Within DFT-PBEsol, B2PSb (space group I-42d) (on the lattice of B2PAs) is found to have a computed Eg (direct) of 0.819 eV. Within DFT-r2SCAN, MgAg2SiTe4 (space group I-42m, no. 121) (-1.5% uniaxial strain along [110]) is found to have a computed Eg (direct) of 0.930 eV. Within PBE0, yttrium titanium tantalate (YTiTaO6) (space group P-31c, no. 163) is found to have a computed Eg (direct) of 5.911 eV. cesium uranyl chloride (Cs2UO2Cl4) (space group C2/m, no. 12) (+4.5% biaxial strain in the (010) plane) was studied in M05, where its computed Eg (direct) equals 5.077 eV.